harmonic transition-state theory on rev-vdW-DF2 predicts that the surface reaction SiFN(CH₃)₂* → N(CH₃)₂* + SiF* on tetragonal MoSi₂(110) (Mo/Si termination) (remark: this method missed its lab check on barriers) has a log10 of the forward rate coefficient in s⁻¹ at 200 °C of 4.8, a log10 of the forward rate coefficient in s⁻¹ at 300 °C of 6.3, a log10 of the forward rate coefficient in s⁻¹ at 400 °C of 7.4 and a lg(k_rev/s⁻¹) at 300 °C, site-normalised, unit coverages of 7.8. harmonic transition-state theory on r²SCAN+rVV10//rev-vdW-DF2 predicts that cyclo[CCCH₂CH₂CCHCH₂CH]* + * → cyclo[CCCH₂CH₂CCCH₂CH]* + H* over Ir(100) (remark: the same calculation in rev-vdW-DF2 missed its lab check on barriers) has a log10 of the forward rate coefficient in s⁻¹ at 200 °C of 12.7, a log10 of the forward rate coefficient in s⁻¹ at 300 °C of 12.7, a log10 of the forward rate coefficient in s⁻¹ at 400 °C of 12.8 and a lg(k_rev/s⁻¹) at 300 °C, site-normalised, unit coverages of 5.8. harmonic transition-state theory on optB88-vdW//rev-vdW-DF2 predicts that the surface reaction NH₃_ads → NH₂_ads + H_ads on Mo(321) with 7.2 × 10¹⁴ cm⁻² of preadsorbed Cl (1.11 nm² cell) (remark: the same calculation in rev-vdW-DF2 missed its lab check on clean surfaces' barriers) has a log10 of the forward rate coefficient in s⁻¹ at 200 °C of 2.8, a log10 of the forward rate coefficient in s⁻¹ at 300 °C of 4.5, a log10 of the forward rate coefficient in s⁻¹ at 400 °C of 5.7 and a lg(k_rev/s⁻¹) at 300 °C, site-normalised, unit coverages of -1.3. harmonic transition-state theory on optB88-vdW//rev-vdW-DF2 gives the splitting of surface-bound Al(CH₃)₂Cl into adsorbed Al(CH₃)₂ and one chlorine adatom on the aluminum-terminated (110) face of Al₃Ti precovered with 8.6 bromine atoms per square nanometer (1.4 nm² cell) (remark: the same calculation in rev-vdW-DF2 missed its lab check on clean surfaces' barriers; the surface itself rearranges; the layer rearranges into a lower form than its reference; the layer has a lower arrangement that the search missed; counts from the reactant's rearranged layer; the top may be too high, as its layer is in a higher form than the reactant's; may include a further rebuilding of the surface; may be too fast, as any rise to the separated fragments isn't counted) a log10 of the forward rate coefficient in s⁻¹ at 200 °C of -4.1, a log10 of the forward rate coefficient in s⁻¹ at 300 °C of -1.4 and a log10 of the forward rate coefficient in s⁻¹ at 400 °C of 0.5.